Calculated properties

Experimentally, unstrained CdTe (cubic, F-43m) has an electron mass of 0.096 m_e.
Q: What does PBE+D3(BJ)+SOC give for zinc-blende CdTe (biaxial ε∥ = +1.2%, (001) plane)?
A: The mean electron mass is 0.04 electron masses.

Q: What does mBJ give for antiperovskite K₃AuO (biaxial ε∥ = -1.5%, (001) plane) (remark: doubtful)?
A: The mean electron mass is 0.51 electron masses.

Q: What does LDA give for CuAu-ordered Ga₀.₅Al₀.₅N?
A: The mean electron mass is 0.28 electron masses.

Task: estimate the LAK result for wurtzite AlN (biaxial ε∥ = +2%, (0001) plane).
Answer: mean electron mass 0.31 electron masses

Q: What does WC give for B1 CaS (-2% uniaxial deformation along [001]) (remark: doubtful)?
A: The mean electron mass is 0.40 electron masses.

In experiments on BaSnO3 (cubic perovskite, Pm-3m), the electron mass is 0.36 m_e (film, 7.6e+20 carriers per cm³, heavily n-type doped, nonparabolic band).
Q: What does PBEsol give for cubic BaSnO₃ in Pm3̄m, No. 221?
A: The mean electron mass is 0.15 electron masses.

Task: estimate the PBEsol result for GaBNP in P3m1, No. 156 (biaxial ε∥ = -3%, (0001) plane).
Answer: mean electron mass 0.24 electron masses